First-principles data

Mg$_4$ScRh$_5$ (space group No. 123) by DFT-PBEsol -> ΔH$_f$ -0.53 eV per atom